DFT results

1. Mn₄Nb₂O₉ [P3̄c1]: r²SCAN+U average on-site force constant of Mn 134 N/m, average on-site force constant of Nb 497 N/m, average on-site force constant of O 189 N/m
2. MnCo₄Al₅ [P4/mmm]: r²SCAN average on-site force constant of Mn 159 N/m, average on-site force constant of Co 191 N/m, average on-site force constant of Al 176 N/m
3. BaCo₂(PO₄)₂ [P2₁/c]: r²SCAN+U average on-site force constant of Ba 78 N/m, average on-site force constant of Co 198 N/m, average on-site force constant of P 1008 N/m, average on-site force constant of O 333 N/m
4. MgIrO₄ [Pnc2]: r²SCAN average on-site force constant of Mg 154 N/m, average on-site force constant of Ir 712 N/m, average on-site force constant of O 239 N/m